DFT results

When CoGaAl<sub>2</sub> (Cm, #8) is calculated with r2SCAN meta-GGA, the volume is 14.3 Å³ per atom.
When Sr<sub>2</sub>NiO<sub>3</sub> (Immm, #71) is calculated with r2SCAN+U, the volume is 14.1 Å³ per atom.
We ran r2SCAN meta-GGA on ordered Hf<sub>0.125</sub>Ti<sub>0.875</sub> (Fm-3m, #225) and found that its volume is 18.1 Å³ per atom.
We ran r2SCAN+rVV10 on WSe3 (P21/m) and found that its volume is 22.5 Å³ per atom.